Computed values

compound & symmetry & theory & compression modulus [GPa] \\
\hline
cubic AgAuZrMg & #216 & HSE06 hybrid DFT & 111 \\
monoclinic W$_2$MoNb$_2$Al & #12 & PET-MAD-S 1.6 (machine-learned potential) & 186 \\
orthorhombic ZrY$_2$O$_5$ & #63 & SevenNet-0 (machine-learned potential) & 141 \\
trigonal ordered Ta$_{0.5}$Nb$_{0.5}$MoC & #156 & MACE-MPA-0 (machine-learned potential) & 275 \\
orthorhombic aluminum niobate & #65 & MACE-MPA-0 (machine-learned potential) & 198 \\
rhombohedral ZnPdPtSr & #160 & MACE-MPA-0 (machine-learned potential) & 58 \\
half-Heusler BiFeNb & #216 & PET-OMat-S+D3(BJ) (machine-learned potential) & 153 \\
cubic V$_6$GeAs & #200 & PET-OMat-S (machine-learned potential) & 163 \\
CdZn4S4Se & R3m & DFT (PBEsol) & 70 \\
tetragonal In$_2$ZnLa$_3$ & #123 & PET-MAD-S 1.6 (machine-learned potential) & 41 \\
tetragonal CdFrICl$_2$ & #123 & LDA+SOC & 36 \\
orthorhombic Hg$_2$CdS$_3$ & #44 & PET-OMat-S (machine-learned potential) & 50 \\
tetragonal Au$_2$TiCaGe & #119 & PET-OMat-S (machine-learned potential) & 87 \\
rhombohedral TaBi$_2$NaO$_6$ & #146 & SevenNet-l3i5 (machine-learned potential) & 62 \\
RbCdInBr6 & P312 & DFT (PBEsol) & 14 \\
monoclinic Ba$_2$SbNbO$_6$ & #12 & MACE-MPA-0+D3(BJ) (machine-learned potential) & 127 \\
orthorhombic ordered In$_{0.5}$Al$_{0.5}$P$_{0.5}$As$_{0.5}$ & #25 & r2SCAN meta-GGA & 73 \\
AgCu2SbTe4 & I-42m & PET-MAD-S 1.6 (machine-learned potential) & 46 \\
trigonal ordered Al$_{0.75}$Ga$_{0.25}$SF & #156 & rVV10 & 36 \\
PtPdIn & C2/m & HSE06 hybrid DFT & 165 \\
tetragonal Zn$_3$Mg$_2$Ca & #123 & MACE-MPA-0 (machine-learned potential) & 40 \\
cubic V$_2$Mo & #227 & DFT (PBEsol) & 230 \\
rhombohedral GaAl$_4$CuO$_8$ & #160 & DFT (PBEsol) & 200 \\
orthorhombic TiCd$_2$Se$_2$S$_2$ & #42 & DFT (PBEsol) & 26 \\
tetragonal Al$_7$Ru & #123 & r2SCAN meta-GGA & 120 \\
trigonal ordered BeCd$_{0.5}$Zn$_{0.5}$S$_2$ & #156 & DFT (PBEsol) & 78 \\
Ge3SSeTe & Cm & DFT (PBEsol) & 46 \\
rhombohedral Sc$_2$Mg$_3$O$_6$ & #160 & MACE-MPA-0+D3(BJ) (machine-learned potential) & 135 \\
Cd2Hg2S3Se & Amm2 & Stillinger-Weber (force field) & 61 \\
Fe6Co4NiPd & C2/m & PET-OMat-S (machine-learned potential) & 169 \\
tetragonal Ti$_2$Zr$_3$Mg & #123 & EAM (force field) & 103 \\
TiFeNiAl & F-43m & PET-OMat-S (machine-learned potential) & 167 \\